Computed values

| formula | space group | system | functional | lowest q = 0 optical phonon frequency ν_opt (minus sign if imaginary) [cm-1] |
|---|---|---|---|---|
| MoSSe | P-6m2, hexagonal | -1.6% uniaxial strain along [1-100] | CHGNet 0.3.0+D3(BJ) (machine-learned potential) | 20.06 |
| HfPtS4 | P2/m | +2% biaxial strain in the (100) plane | vdW-DF-C09 | -79.42 |
| A7 antimony | - | +2% biaxial strain in the (0001) plane | PBE | 92.21 |
| VMo2TaC4 | R3m, rhombohedral | - | PET-OMAD-S (machine-learned potential) | 98.98 |
| GeSi4C4Sn | Imm2 | - | GFN1-xTB (tight binding) | 94.47 |
| ordered Si0.125Ge0.875 | Pmm2, orthorhombic | - | LDA | 76.96 |
| AlSe (aluminum monoselenide) | C2/m, monoclinic | - | LDA | 112.1 |
| GaAs (gallium arsenide) | - | +1.5% biaxial strain in the (001) plane | SevenNet-0 (machine-learned potential) | 212.7 |
| Sr3SnTi2O9 | P4/mmm, tetragonal | - | MACE-MPA-0 (machine-learned potential) | -166.7 |
| LaAu2Si2 | I4/mmm | on the lattice of LaCu2Si2 | PET-MAD-S 1.6 (machine-learned potential) | 88.22 |
| SiI3 | C2/m | on the lattice of SiBr3 | SevenNet-l3i5+D3(BJ) (machine-learned potential) | 27.00 |
| WVS4 | - | sheet | r2SCAN | 153.5 |
| ordered GaP0.25As0.5Sb0.25 | Pm, monoclinic | - | GFN1-xTB (tight binding) | 30.38 |
| TiSiC2 | P3m1, trigonal | - | PET-OMAD-S (machine-learned potential) | 71.53 |
| L10 PdZn | P4/mmm, tetragonal | -1.6% uniaxial strain along [001] | PBE | 152.7 |
| HfTe2 (hafnium ditelluride) | - | 2D sheet, +1% biaxial strain in its plane | PET-OMat-S (machine-learned potential) | 57.38 |